Computed values

Calculations on GB diffusion of Th in fcc Ir, Σ9 (221)[1-10] symmetric tilt boundary with DFT-r2SCAN (remark: this method missed its lab check) yield an excess energy of Th on a substitutional site over the most favorable Th configuration there of 1.10 eV and an E(Th_Ir + V_Ir pair) − E(most stable Th state there) of 0.00 eV.